Calculations on Ca2Nb2O7 in C2/m (+2% biaxial strain in the (001) plane) with HSE yield a calculated smallest direct gap of 5.817 eV.